We ran SevenNet-0 (machine-learned potential) on IrCo3GeSi3 [Pm] and found that its shear modulus (Hill average) is 61.54 GPa, its Young's modulus (Hill average) is 166.6 GPa, its Poisson's ratio (Hill average) is 0.354, its longitudinal speed of sound in a polycrystal is 5.634 km/s, its transverse speed of sound in a polycrystal is 2.680 km/s and its elastic Debye temperature is 384.3 K.
We ran DFT (LDA) on Sn2GeSi [P3m1] (remark: doubtful) and found that its shear modulus (Hill average) is 38.13 GPa, its Young's modulus (Hill average) is 94.69 GPa, its elastic constant C11 is 116.9 GPa, its elastic constant C12 is 41.49 GPa, its elastic constant C13 is 24.02 GPa and its elastic constant C33 is 136.9 GPa.
We ran PET-OMAD-S (machine-learned potential) on Cs2AuPCl6 [P4/mmm] and found that its shear modulus (Hill average) is 14.07 GPa, its Young's modulus (Hill average) is 36.44 GPa, its elastic constant C11 is 74.29 GPa, its elastic constant C12 is 30.12 GPa, its elastic constant C13 is 14.54 GPa and its elastic constant C33 is 31.31 GPa.
We ran SevenNet-l3i5 (machine-learned potential) on ordered Sn0.25Si0.75O2 [Immm] and found that its shear modulus (Hill average) is 136.1 GPa and its Young's modulus (Hill average) is 340.8 GPa.
We ran SevenNet-0 (machine-learned potential) on CdHf5 [P-62m] and found that its shear modulus (Hill average) is 6.26 GPa, its Young's modulus (Hill average) is 18.39 GPa, its elastic constant C11 is 102.5 GPa, its elastic constant C12 is 88.33 GPa, its elastic constant C13 is 99.90 GPa and its elastic constant C33 is 109.7 GPa.
We ran PET-OMAD-S (machine-learned potential) on InGaAsBi [Pmm2] and found that its shear modulus (Hill average) is 17.87 GPa and its Young's modulus (Hill average) is 47.38 GPa.
We ran EAM (force field) on bcc iron [Im-3m] (Fmmm input geometry) and found that its shear modulus (Hill average) is 80.08 GPa, its Young's modulus (Hill average) is 209.0 GPa, its elastic constant C11 is 241.2 GPa, its elastic constant C12 is 147.2 GPa, its elastic constant C44 is 114.4 GPa and its energy relative to the bcc structure is 0.00 meV/atom. Experiment gives Fe (Im-3m) a shear modulus of 83 GPa (298 K), a Young's modulus of 210 GPa (welded), a C11 of 241 GPa (α, 298 K), a C12 of 136 GPa (single crystal, 300 K) and a C44 of 116 GPa (α, 298 K).
When Ta6AlSi [Pm-3] is calculated with SevenNet-l3i5 (machine-learned potential), the shear modulus (Hill average) is 68.68 GPa, the Young's modulus (Hill average) is 182.3 GPa, the elastic constant C11 is 304.7 GPa, the elastic constant C12 is 111.2 GPa, the elastic constant C44 is 54.47 GPa and the Poisson's ratio (Hill average) is 0.327.